Calculated properties

transition-state theory on optB88-vdW//r2SCAN+rVV10 run on amorphous HfO2 with 6.7 OH per nm², reaction [C4H7O2]* + Hf(NMe2)4 → NMe2* + [C4H7O2]Hf(NMe2)3* (Hf(NMe2)4 = tetrakis(dimethylamido)hafnium) at a full inhibitor layer of butanoic acid (bound by nPrCOOH + OH* → C4H7O2* + H2O; 5.0 per nm²), less one molecule per cell,, 1.19 nm² cell, gas at 10 Pa (remark: not checked against measurements; a higher saddle may lie on the way; from a constrained structure, not a true saddle; one patch of a glass that a learned potential made; with estimated vibrations) finished: log10 k_fwd (k_fwd in s⁻¹, adsorbed reactant) at 250 °C = -21.8